Simulation summary

Compound; Space group; System; Method; Remark; Result
Sc3PtNi2(101) slab; P4/mmm, tetragonal; 12.0 Å thick layer; PBEsol; -; density of states within about 0.2 eV of the Fermi level 0.703 states/eV per atom
ZrAuIn(10-10) slab; P-62m, hexagonal; 12.4 Å thick layer; r2SCAN+SOC; -; density of states within about 0.2 eV of the Fermi level 0.717 states/eV per atom
YCuSi(11-20) slab; P-6m2, hexagonal; 12.2 Å thick layer; r²SCAN; -; density of states within about 0.2 eV of the Fermi level 0.534 states/eV per atom
InGa2N2As; Imm2, orthorhombic; -; MS-B86bl; -; density of states within about 0.2 eV of the Fermi level 0.117 states/eV per atom
Ag5Sn; -; (010) thin film, ≈9-Å-thick layer, film plane {110} in the underlying cubic frame, outermost Ag exchanged for Cu; HISS; -; density of states within about 0.2 eV of the Fermi level 0.174 states/eV per atom
Ti5MoCu2; I4/mmm, tetragonal; -; HSE06; -; density of states within about 0.2 eV of the Fermi level 0.920 states/eV per atom
BaRuIrGe2(100) slab; I-4m2, tetragonal; 12.8 Å thick layer; HSE06; -; density of states within about 0.2 eV of the Fermi level 0.274 states/eV per atom
Rb2NaHgF6(100) slab; I4/m, tetragonal; 6.1 Å thick layer; r2SCAN+SOC; -; density of states within about 0.2 eV of the Fermi level 1.069 states/eV per atom
Ba2TiMnSe6; -; (10-10) thin film, thickness ≈ 12 Å, S substituted for the outermost Se; PBEsol; -; "density of states within about 0.2 eV of the Fermi level 0.271 states/eV per atom; spin polarisation near the Fermi level -13.32 %; largest spin moment on one atom 2.646 μB"
IrIn; C2/m, monoclinic; -; HSE06; -; density of states within about 0.2 eV of the Fermi level 0.386 states/eV per atom
Sr8Ag; I4/mmm, tetragonal; -; optB88-vdW; -; density of states within about 0.2 eV of the Fermi level 1.013 states/eV per atom
Ti3FeRh2; P4/mmm; -; HISS; -; density of states within about 0.2 eV of the Fermi level 0.353 states/eV per atom
RhPt2Al4; R-3m, rhombohedral; -; r2SCAN+SOC; -; density of states within about 0.2 eV of the Fermi level 0.132 states/eV per atom
Ca2Pd2In3; -; (110) thin film, around 8 Å in thickness, indices relative to the ordered structure's axes, outermost Ca exchanged for Li; HSE06; -; density of states within about 0.2 eV of the Fermi level 0.441 states/eV per atom
ScFe4P2(001) slab; P42/mnm, tetragonal; 3.5 Å thick layer; r²SCAN; -; "density of states within about 0.2 eV of the Fermi level 0.632 states/eV per atom; spin polarisation near the Fermi level -93.06 %; largest spin moment on one atom 2.804 μB"
Ni2AuCu8(001) slab; C2/m, monoclinic; 5.5 Å thick layer; PBEsol; -; density of states within about 0.2 eV of the Fermi level 0.541 states/eV per atom
Nb2MoZn; P4/mmm; -; PBEsol; -; "density of states within about 0.2 eV of the Fermi level 0.498 states/eV per atom; mean Fermi velocity 4.277 10⁵ m/s; shear modulus (Hill average) 78.35 GPa; Young's modulus (Hill average) 206.6 GPa; elastic constant C11 308.6 GPa; elastic constant C12 143.6 GPa"
C14 Laves phase Mg2Eu(10-10) slab; -; 16.2 Å thick layer; PBEsol; -; "density of states within about 0.2 eV of the Fermi level 1.181 states/eV per atom; spin polarisation near the Fermi level 27.97 %; largest spin moment on one atom 7.094 μB"
Nb2RhAu2; Immm, orthorhombic; -; rVV10; -; density of states within about 0.2 eV of the Fermi level 0.714 states/eV per atom
InAu2Sb(110) slab; P4/mmm, tetragonal; 5.6 Å thick layer; HISS; doubtful; density of states within about 0.2 eV of the Fermi level 0.369 states/eV per atom
CaCuP2(100) slab; Cmcm, orthorhombic; 10.2 Å thick layer; r²SCAN; -; density of states within about 0.2 eV of the Fermi level 0.346 states/eV per atom
CaRh2GaSi; I4mm; (100) surface, 6.2 Å film; PBEsol; -; density of states within about 0.2 eV of the Fermi level 0.646 states/eV per atom
hexagonal ZrO(10-10) slab; -; 16.7 Å thick layer; r²SCAN; -; density of states within about 0.2 eV of the Fermi level 0.345 states/eV per atom
inverse Heusler Fe2CoAl(110) slab; -; 6.0 Å thick layer; r²SCAN; -; "density of states within about 0.2 eV of the Fermi level 0.651 states/eV per atom; spin polarisation near the Fermi level -40.44 %; largest spin moment on one atom 2.942 μB"